Na3GdI6 (space group C2) by r2SCAN (remark: the magnetic order is undecided) => max. atomic moment 7.01 μ_B, μ_0M_s 0.21 T, energy change from FM to the most stable non-FM ordering 0.0 meV per magnetic atom